According to r²SCAN, W diffusion along the Σ11 (113)[1-10] symmetric tilt grain boundary in bcc Mo (remark: this method missed its lab check) has an activation energy including any defect formation (along [1-10]) of 2.34 eV, an activation energy including any defect formation (along [33-2]) of 2.58 eV, an activation energy in the easiest direction minus the bulk's of -2.38 eV and an activation energy in the easiest direction minus the bulk's, plus the segregation energy of -2.36 eV.

According to r²SCAN, Ga diffusion along the (10-11)[1-210] symmetric tilt grain boundary in hcp Ru (remark: this method missed its lab check) has an activation energy including any defect formation (along [1-210]) of 3.79 eV, an activation energy including any defect formation (along [10-1-2]) of 4.48 eV, an activation energy in the easiest direction minus the bulk's of -0.87 eV and an activation energy in the easiest direction minus the bulk's, plus the segregation energy of -1.46 eV.

At the RPBE level, tungsten diffusion in bulk face-centered cubic iridium (remark: the same calculation in r2SCAN missed its lab check) shows an activation energy including any defect formation of 4.58 eV.

According to RPBE, gold grain-boundary diffusion along the CSL Σ5 (210)[001] symmetric tilt boundary in face-centred cubic rhodium (remark: the same calculation in r2SCAN missed its lab check) has an activation energy including any defect formation (along [001]) of 2.34 eV, an activation energy including any defect formation (along [1-20]) of 2.49 eV, an activation energy in the easiest direction minus the bulk's of -0.85 eV and an activation energy in the easiest direction minus the bulk's, plus the segregation energy of -1.57 eV.